With DFT-r2SCAN, we obtain for RuNb38O39 (Pmmm, no. 47) a density of 7.27 g/cm³, an energy above competing phases of 34 meV/atom, a cohesive energy of 6.82 eV/atom and a states at Fermi level of 0.37 per eV per atom.
Calculations on Al4RhF15 (R-3c, no. 167) with DFT-r2SCAN yield a density of 3.80 g/cm³, an energy above competing phases of 20 meV/atom and a cohesive energy of 5.09 eV/atom.
With DFT-r2SCAN, we obtain for Ti3Ge2N2 (P63/mmc, no. 194) a density of 5.97 g/cm³, an energy above competing phases of 87 meV/atom, a cohesive energy of 5.71 eV/atom and a states at Fermi level of 0.42 per eV per atom.
Calculations on NaNb4W2Bi (P4/nmm, no. 129) with r2SCAN+rVV10 yield a density of 10.10 g/cm³, an energy above competing phases of 122 meV/atom, a cohesive energy of 5.96 eV/atom and a states at Fermi level of 0.69 per eV per atom.